DFT results

formula	space group	system	method	remark	result
PdTiSc2	P4/mmm, #123	-	PBEsol	-	density of states within about 0.2 eV of the Fermi level 1.193 states/eV per atom; mean Fermi velocity 2.572 10⁵ m/s; shear modulus (Hill average) 43.91 GPa; Young's modulus (Hill average) 114.5 GPa; elastic constant C11 155.7 GPa; elastic constant C12 66.45 GPa
ZrCaLi2As4	P4mm, #99	(110) biaxial strain, ε_∥ = +1.5%, ε_⊥ = 0	PBEsol	-	density of states within about 0.2 eV of the Fermi level 0.337 states/eV per atom; energy relative to the unstrained cell 3.697 meV/atom; mean in-plane stress, positive in tension 2.141 GPa
NiAs-type AlP	P63/mmc, #194	-	PBEsol	-	density of states within about 0.2 eV of the Fermi level 0.180 states/eV per atom; mean Fermi velocity 5.731 10⁵ m/s
TiSc2O3	P-3m1, #164	-	PBEsol	-	density of states within about 0.2 eV of the Fermi level 0.458 states/eV per atom
LaYAl2	P4/mmm	-	vdW-DF-cx	-	density of states within about 0.2 eV of the Fermi level 0.404 states/eV per atom; mean Fermi velocity 4.611 10⁵ m/s
Mo3W3Si2	R32	-	HSE06	-	density of states within about 0.2 eV of the Fermi level 0.324 states/eV per atom
LuTe	P-6m2, #187	-	WC	-	density of states within about 0.2 eV of the Fermi level 1.009 states/eV per atom; mean Fermi velocity 3.746 10⁵ m/s
Ta2NbS6	P-31m	on the lattice of Ta2CrS6	MS0	-	density of states within about 0.2 eV of the Fermi level 0.479 states/eV per atom
Nb5Ta	P-62m	on the lattice of Hf5Ta	LAK	-	density of states within about 0.2 eV of the Fermi level 1.676 states/eV per atom
Cu2Pd4YSi	R-3m, #166	(0001) biaxial strain, ε_∥ = +1.5%, ε_⊥ = 0	r²SCAN+D3(BJ)-ATM+SOC	-	density of states within about 0.2 eV of the Fermi level 0.447 states/eV per atom; energy relative to the unstrained cell 7.076 meV/atom; mean in-plane stress, positive in tension 4.845 GPa
SnAg2SbSe4	P2/m, #10	-	r²SCAN+rVV10	-	density of states within about 0.2 eV of the Fermi level 0.210 states/eV per atom
CoIn4Cu5	P3m1	-	r2SCAN	-	density of states within about 0.2 eV of the Fermi level 0.402 states/eV per atom; largest spin moment on one atom 1.812 μB
Sn2AgNi4Sb	I4/mmm, #139	-	HISS	doubtful: the k-mesh, or the interpolation on it, may be too coarse	density of states within about 0.2 eV of the Fermi level 0.384 states/eV per atom
LaCu2NaP2	P-3m1, #164	-	vdW-DF2	-	density of states within about 0.2 eV of the Fermi level 0.080 states/eV per atom
SnSc3	Pm-3m, #221	-	TM	-	density of states within about 0.2 eV of the Fermi level 2.015 states/eV per atom; mean Fermi velocity 1.955 10⁵ m/s
CuIr3Zr2Si4	P-4m2, #115	-	OFR2	-	density of states within about 0.2 eV of the Fermi level 0.430 states/eV per atom
Al5Co4Mo	P4/mmm, #123	-1.2% (001) biaxial strain	PBEsol	-	density of states within about 0.2 eV of the Fermi level 0.602 states/eV per atom; energy relative to the unstrained cell 1.548 meV/atom; mean in-plane stress, positive in tension -1.259 GPa
SnZrHfTe6	P3m1, #156	+0.8% (11-20) biaxial strain	HSE06	-	density of states within about 0.2 eV of the Fermi level 0.112 states/eV per atom
Mo3SiC	Cmcm, #63	in the unit cell of Ta3SiC	HSE06	-	density of states within about 0.2 eV of the Fermi level 0.525 states/eV per atom
GaAlCoY	Cmc21, #36	-	HSE06	-	density of states within about 0.2 eV of the Fermi level 0.549 states/eV per atom
Al3Pt2	P-3m1, #164	-	HSE06	-	density of states within about 0.2 eV of the Fermi level 0.148 states/eV per atom
IrNa2F6	P-31m, #162	-	vdW-DF-cx	-	density of states within about 0.2 eV of the Fermi level 0.835 states/eV per atom; spin polarisation near the Fermi level -96.66 %; largest spin moment on one atom 0.667 μB
Cu2AgI4	P-42m, #111	+2% (110) biaxial strain	r2SCAN	-	density of states within about 0.2 eV of the Fermi level 0.797 states/eV per atom; energy relative to the unstrained cell 3.347 meV/atom; mean in-plane stress, positive in tension 0.796 GPa
Pd2Pt7	P-31m, #162	-	WC	-	density of states within about 0.2 eV of the Fermi level 1.866 states/eV per atom
CrB-type VB	Cmcm	-1.5% uniaxial strain along [100]	LAK	-	density of states within about 0.2 eV of the Fermi level 0.282 states/eV per atom; mean Fermi velocity 4.268 10⁵ m/s
WMo2Ge2	P4/mbm, #127	in the unit cell of Ti2WGe2	r²SCAN+SOC	-	density of states within about 0.2 eV of the Fermi level 0.734 states/eV per atom
Mn2CrMgB4	Pmmm, #47	-	SOGGA	-	density of states within about 0.2 eV of the Fermi level 0.451 states/eV per atom
SnZnZr4C2	P-6m2, #187	-	BEEF-vdW	-	density of states within about 0.2 eV of the Fermi level 0.596 states/eV per atom
Sn8CoNi	C222, #21	-	r²SCAN+rVV10	-	density of states within about 0.2 eV of the Fermi level 0.396 states/eV per atom
FeRhCaAsP	Imm2, #44	+1.5% shear, axes [010] and [001]	PBEsol	doubtful: it relaxed to a cell whose proportions differ from the given one's by over 8%	density of states within about 0.2 eV of the Fermi level 0.486 states/eV per atom; energy relative to the unstrained cell 0.681 meV/atom; shear stress 0.942 GPa
Ti6GaSi	P-6m2	-	PBEsol	-	density of states within about 0.2 eV of the Fermi level 0.745 states/eV per atom
ZnIr2Hf2	P4/mbm, #127	-	r2SCAN	-	density of states within about 0.2 eV of the Fermi level 0.615 states/eV per atom